Simulation summary

LiV2C21S4 [P1] was studied in r2SCAN (remark: the magnetic order is undecided), where its maximum magnetic moment on an individual atom equals 1.35 Bohr magnetons, its μ_0M_s equals 0.11 T and its absolute value of the spin polarization at EF equals 71 %. Within r2SCAN, a Co3Si(30-31) slab [P63/mmc, #194] is found to have a surface formation energy of 1.99 J/m². WRh3As5 [P21, #4] was studied in r2SCAN+rVV10, where its net spin moment equals 0.00 μB/atom. CaScAlSiO6 [P21/c, #14] was studied in r2SCAN, where its cell volume per atom equals 11.7 Å³/atom. Within r2SCAN, MgVO2 [R-3m] is found to have a crystallographic density Dx of 4.67 g/cc, a formation energy ΔEcp relative to the most competing phases of 17 meV/atom and an atomization energy per atom of 5.62 eV atom⁻¹. Within r2SCAN+rVV10, CoGaSb2 [P21, #4] is found to have a net spin moment of 0.00 μB/atom. BaCoPtO4 [Pmmn, #59] was studied in r2SCAN+U, where its crystallographic density Dx equals 7.43 g/cc and its formation energy ΔEcp relative to the most competing phases equals 68 meV/atom. full-Heusler Sr2AuBi was studied in r2SCAN+rVV10, where its cell volume per atom equals 30.9 Å³/atom.